Q: What does ωB97M-V//ωB97X-D3(BJ) give for the gas-phase dissociation SiMe3(OAc) → SiMe2(OAc) + CH3 (remark: not checked against measurements)?
A: The bond dissociation energy at 0 K is 3.96 eV.

Task: estimate the PBE0-D3(BJ) result for the gas-phase reaction Ta(OEt)5 + H2S → Ta(OEt)4(SH) + EtOH (remark: not checked against measurements).
Answer: reaction enthalpy at 298 K 12.6 kJ/mol and reaction entropy at 298 K and 1 bar 18 J/(mol K)

Q: What does r2SCAN meta-GGA give for monoclinic (P21/c) ZrO2 with Ge on 6.25% of the cation sites (clamped to the polar phase's (001) plane at -2% biaxial strain, in its own lowest orientation, one quasi-random Zr30Ge2O64 cell) (remark: not checked against measurements)?
A: The shortest edge of the pseudocubic cell is 4.952 Å, the middle edge of the pseudocubic cell is 5.212 Å and the longest edge of the pseudocubic cell is 5.389 Å.

Task: estimate the HSE06 hybrid DFT result for amorphous indium gallium oxide (1:2 In:Ga) with one O replaced by F (site: O, original bonds: O–Ga 1.88 Å, O–Ga 1.91 Å, O–Ga 1.95 Å) (remark: a learned potential made the glass; not checked against measurements; one site in one model).
Answer: transition level below conduction band (+1/-1) -0.81 eV

Q: What does LAK on r2SCAN geometries give for a Ga atom (bonded to 5 O at 1.90 to 2.14 Å) in amorphous phase of In-Ga-Zn-O with 3:1:2 cation stoichiometry (sample 5, generated by quenching, no defect introduced) (remark: such values missed their lab check; a learned potential made the glass)?
A: The quadrupole coupling C_Q of ⁷¹Ga is 32.9 MHz.

Q: What does r2SCAN+rVV10 give for Se on S's site in 2H-MoS2 (space group P63/mmc)?
A: The Bader charge of the Se atom (defect charge 0) is -0.44 e.

Q: What does r2SCAN+rVV10//rev-vdW-DF2 give for Al(acac)(CH3)2 adsorbed on Mo(321) (acac: acetylacetonate) (remark: the same calculation in rev-vdW-DF2 missed its lab check on binding energies; some starts fell apart, so it may be short-lived)?
A: The harmonic free energy of adsorption at 10 Pa (200 °C) is -2.58 eV, the harmonic free energy of adsorption at 10 Pa (300 °C) is -2.24 eV and the harmonic free energy of adsorption at 10 Pa (400 °C) is -1.92 eV.

Task: estimate the r2SCAN meta-GGA result for AlN:Lu (41.7 cat%), layered hexagonal structure with the layers fixed flat (0 GPa, Al₂₈Lu₂₀N₄₈ quasirandom supercell, single configuration) (remark: not checked against measurements).
Answer: lattice constant a 3.551 Å and lattice constant c 4.498 Å

Q: What does ωB97M-V/SMD//B3LYP-D4 give for the aqueous cleavage of the Ga-O bond of Ga(OH)2(H2O)-OSi(OH)3 (a cluster model of a silicate of Ga) by water (hydrolyzed in pure water, 3 more waters included explicitly) (remark: this method missed its lab check; no saddle was found, so a constrained structure stands in for it; includes the metal's uptake of water; the metal may hold too few waters; forms with a further bridge, which can be much lower, were left out)?
A: The Gibbs energy of the transition state relative to the separated reactants (Ga-O breaks, 25 °C) is 16.7 kJ/mol.

Q: What does RPBE give for oxygen vacancy near the Al₂O₃/GaN(0001) interface (1.1 Å into the amorphous Al2O3 from interface 1, the Ga face, (0001), of GaN against Al2O3, total charge 0, reaction: the O vacancy + H2 → 2 H on its cations) (remark: one path at one site in one model; not checked against measurements)?
A: The energy of the initial state relative to the neutral site alone and H2 in the gas is 1.23 eV, the energy of the transition state relative to the neutral site alone and H2 in the gas is 1.67 eV and the energy of the final state relative to the neutral site alone and H2 in the gas is 0.24 eV.

Q: What does r2SCAN meta-GGA give for an O atom (bonded to 1 Ga and 3 Zn; 3.18 Å from the defect) at an O vacancy holding one H (charge -1; as H on metal; the missing O was bonded to 2 Ga and 2 Zn; nearest metals Ga at 1.8 Å, Zn at 2.6 Å, Zn at 2.8 Å, Zn at 3.3 Å and Zn at 3.4 Å) in amorphous gallium zinc oxide with an atomic Ga:Zn ratio of 1:2 (remark: not checked against measurements; a learned potential made the glass; metals trap two of the electrons, and in HSE06 such forms are almost never as stable as charge +1; includes a lasting rearrangement of the glass; without the cell's charged background, about 0.2 eV higher per unit of positive charge; with the core hole its sign may differ)?
A: The initial-state O 1s binding-energy shift (relative to its element's mean in the defect-free film) is 0.42 eV and the initial-state O 1s binding-energy shift (relative to the same atom without the defect) is -0.02 eV.

Q: What does r2SCAN with semicore states give for an O atom (bonded to 3 Ga at 1.84 to 1.94 Å) (the higher in coupling of 2 such) in amorphous Ga2O3 (defect-free, quenched sample 4) (remark: such values missed their lab check; a learned potential made the glass)?
A: The quadrupole coupling C_Q of ¹⁷O is 5.72 MHz.

Q: What does HSE06//r2SCAN+rVV10 give for the reaction O(surface) + F2(g) → 2 F(surface) + 1/2 O2(g) on α-cristobalite SiO₂(101) precovered with 4.9 F/nm², with 0.6 O/nm² each then replaced by 2 F (1.63 nm² slab cell) (remark: not checked against measurements)?
A: The mean reaction energy (from zero up to this coverage) is -3.86 eV.

Q: What does HSE06 hybrid DFT give for C on N's site next to O on N's site in β-Si3N4 (space group P63/m) (in its lowest form at each charge) (remark: the pair may not be bound; not checked against measurements)?
A: The lowest principal value of the elastic dipole (positive if it expands the crystal) (charge +2, Fermi level at the valence band top) is -12.7 eV, the middle principal value of the elastic dipole (positive if it expands the crystal) (charge +2, Fermi level at the valence band top) is 6.9 eV and the highest principal value of the elastic dipole (positive if it expands the crystal) (charge +2, Fermi level at the valence band top) is 6.9 eV.

Task: estimate the B2GP-PLYP-D3(BJ)//ωB97X-D3(BJ) result for gaseous AsH2(NHtBu) (name: (tert-butylamino)arsine) (remark: not checked against measurements; the ion is at best metastable).
Answer: adiabatic ionization energy 7.88 eV

Q: What does r2SCAN ΔSCF on r2SCAN+rVV10 geometries give for a C atom (bonded to 2 O and C, and to W of the surface) of intact adsorbed acetic acid on adsorbate-free W (110) facet (0.88 nm⁻² coverage) (remark: not checked against measurements; at best metastable, as a reacted form is lower)?
A: The core-level C 1s binding-energy shift (relative to C bonded to 2 O and C in gaseous AcOH, after adding the adsorbate-free surface's work function) is -3.85 eV, the initial-state part of the C 1s shift (relative to C bonded to 2 O and C in gaseous AcOH, after adding the adsorbate-free surface's work function) is 0.10 eV and the final-state (screening) part of the C 1s shift (relative to C bonded to 2 O and C in gaseous AcOH, after adding the adsorbate-free surface's work function) is -3.95 eV.

Task: estimate the scalar-relativistic r2SCAN result for the Al–Ni pair (neutral atoms, isolated) (state: lowest found, energy reference: free atoms) (remark: not checked against measurements).
Answer: interaction energy (1.1 Å apart) 30.83 eV, interaction energy (1.2 Å apart) 18.53 eV, interaction energy (1.3 Å apart) 10.94 eV, interaction energy (1.4 Å apart) 6.077 eV, interaction energy (1.5 Å apart) 2.905 eV and interaction energy (1.6 Å apart) 0.829 eV

Task: estimate the r2SCAN+rVV10 result for the reaction [C4H9O3P]H* + RuO4 → [C4H9O3P]ORuO2(OH)* at a full inhibitor layer of butylphosphonic acid (bound by BuPO3H2 → PC4H10O3* + ½ H2; 5.6 per nm²) on bare TiN(100) (1.78 nm² cell) (remark: not checked against measurements; an unconfirmed saddle; its electronic state is in doubt).
Answer: transition-state energy (relative to the separated reactants) 0.61 eV

Task: estimate the rev-vdW-DF2 result for the reaction Al(dmap)I* → Al(dmap)* + I* on Al/Ni-terminated NiAl(110) (dmap: 1-dimethylamino-2-propoxide) (remark: this method puts whole depositions too far uphill).
Answer: reaction energy (each species adsorbed separately) 0.29 eV

Task: estimate the r2SCAN meta-GGA result for an O atom (bonded to 3 In and 1 Zn; 2.45 Å from the defect) at an O vacancy (charge 0; the missing O was bonded to 2 In and 2 Zn; nearest metals In at 2.0 Å, In at 2.2 Å, Zn at 2.6 Å, Zn at 3.1 Å and In at 3.7 Å) in amorphous In-Ga-Zn oxide (In:Ga:Zn = 2:1:2) (remark: such values missed their lab check; a learned potential made the glass; it may ionize in a larger cell).
Answer: quadrupole coupling C_Q of ¹⁷O 1.74 MHz and field-gradient asymmetry η 0.79

Q: What does r2SCAN-D4/SMD//B3LYP-D4 give for the cleavage of the Si–Si bond in the Si cluster model Si(SiH₃)₂(OH)-SiH₃ by aqueous OH⁻ (1 M etchant, 3 more waters treated explicitly, associative channel) (remark: this method missed its lab check)?
A: The Gibbs energy barrier at 25 °C (largest rise from the reactants or any minimum reached first) is 54.0 kJ/mol and the log10 of the Eyring rate per bond in s⁻¹ (25 °C, 1 mol/L of etchant) is 3.3.

Task: estimate the r2SCAN+rVV10 result for polar orthorhombic (Pca21) ZrO₂ with Gd on 6.25% of the cation sites and compensating vacancies on 1.56% of the O sites ((001) thin film, -1% epitaxial strain, one Zr₃₀Gd₂O₆₃ SQS supercell, lowest unconstrained path found for ferroelectric switching of 32 f.u.) (remark: 4f levels left out).
Answer: volume per cation site (at the transition state) 33.91 Å³ and theoretical band gap (at the transition state) 4.3 eV

Task: estimate the r2SCAN on r2SCAN+rVV10 geometries result for a C atom (bonded to 3 H and N; one of 4 alike) of intact adsorbed SiH2(NMe2)2 on Si-terminated bare CoSi₂(111) surface (outermost trilayer Si-Co-Si) (0.91 nm⁻² coverage) (remark: partly dissociated, with a bond stretched by over 18%).
Answer: Bader charge of C (ground state) 0.29 e, Bader charge of C (with the core hole, counting its charge) -0.81 e and adsorbate's gain of Bader electrons with the core hole (which overstates the charge transfer) 0.44

Task: estimate the r2SCAN ΔSCF result for a pair made of a native O interstitial and Si on the Al site in α-Al₂O₃ (charge +1, atom: Si with 6 O at 1.65 to 1.89 Å, part of the defect) (remark: such values missed their lab check; the frozen core may make Si's shifts 10 to 20% too large).
Answer: core-level Si 2p binding-energy shift (relative to Si on Al's site at charge +1) -0.39 eV, initial-state part of the Si 2p shift (relative to Si on Al's site at charge +1) -0.42 eV and final-state (screening) part of the Si 2p shift (relative to Si on Al's site at charge +1) 0.03 eV

Task: estimate the DD-RSH-CAM result for Hf on the W site in 2H-WSe₂ (space group P6₃/mmc).
Answer: distance from the Hf atom to its nearest neighbour, Se (charge 0) 2.60 Å, displacement of the Hf atom from the lattice site (charge 0) 0.01 Å, distance from the Hf atom to its nearest neighbour, Se (charge -1) 2.60 Å, displacement of the Hf atom from the lattice site (charge -1) 0.00 Å, distance from the Hf atom to its nearest neighbour, Se (charge -2) 2.60 Å and displacement of the Hf atom from the lattice site (charge -2) 0.01 Å

Q: What does harmonic transition-state theory on RPBE//rev-vdW-DF2 give for the reaction Al(CH2CHCH2)(CH3)* → Al(CH2CHCH2)* + CH3* on Al/Co-terminated CoAl(110)?
A: The log10 of the forward rate constant in s⁻¹ (200 °C) is 0.3, the log10 of the forward rate constant in s⁻¹ (300 °C) is 2.2, the log10 of the forward rate constant in s⁻¹ (400 °C) is 3.5 and the log10 of the backward rate constant in s⁻¹ (300 °C, per site at unit coverages) is 6.2.

Task: estimate the a collision-limit estimate on PBE0-D3(BJ) result for the gas-phase reaction Ti(NMe2)3(NC4H8) → Ti(NMe2)3 + NC4H8 (NC4H8: pyrrolidino) (remark: not checked against measurements).
Answer: log10 of an upper bound on the high-pressure rate constant in s⁻¹ (200 °C) -15.0, log10 of an upper bound on the high-pressure rate constant in s⁻¹ (300 °C) -8.9 and log10 of an upper bound on the high-pressure rate constant in s⁻¹ (400 °C) -4.7

Task: estimate the r2SCAN + transition-state theory with a kT/h prefactor result for O vacancy near the amorphous Al₂O₃/amorphous In₃GaZn₂O₈ interface (0.6 Å into the amorphous In3GaZn2O8 from interface 2, total charge +1, reaction: H in the O vacancy → the vacancy + H on a nearby anion) (remark: one path at one site in one model; the products have a lower arrangement; not checked against measurements).
Answer: log10 of the zero-point-corrected reverse rate per second (at 125 °C) 8.7 and log10 of the zero-point-corrected reverse rate per second (at 400 °C) 10.7

Task: estimate the r2SCAN meta-GGA result for an In atom (with a share of the trapped electrons; neighbours O at 2.22, 2.23 and 2.26 Å; H at 1.82 Å; nearest metal In at 2.84 Å; 1.82 Å from the defect) at an O vacancy holding one H (charge -1; as H on metal; the missing O was bonded to 4 In; nearest metals In at 1.9 Å, In at 2.0 Å, In at 2.5 Å, In at 2.7 Å and Ga at 3.6 Å) in a-InGaZnO₄ at a low density of 5.53 g/cm³ (remark: not checked against measurements; a learned potential made the glass; metals trap two of the electrons, and in HSE06 such forms are almost never as stable as charge +1; includes a lasting rearrangement of the glass; without the cell's charged background, about 0.2 eV higher per unit of positive charge; with the core hole its sign may differ).
Answer: initial-state In 1s binding-energy shift (relative to its element's mean in the defect-free film) 0.34 eV and initial-state In 1s binding-energy shift (relative to the same atom without the defect) -0.07 eV

Q: What does ωB97M-V//ωB97X-D3(BJ) give for an intermediate of the gas-phase protolysis Pt(MeCp)(CH3)3 + HCl → Pt(MeCp)(CH3)2Cl + CH4 (singlet, of the bonds that change in the reaction only the original Pt-C and the new H-C are present) (remark: not checked against measurements)?
A: The enthalpy at 298 K relative to the separated reactants is 106.9 kJ/mol.

Q: What does CCSD(T)//PBE0-D3(BJ) give for the gas-phase reaction RhCp(chd) → RhCp + chd (chd: 1,3-cyclohexadiene) (remark: not checked against measurements)?
A: The bond dissociation enthalpy at 298 K is 357.9 kJ/mol.

Q: What does rev-vdW-DF2 give for the C–C scission C2(a) → 2 C(a) on the Co(0001) slab (remark: this method missed its lab check)?
A: The activation barrier from the adsorbed reactant is 1.45 eV.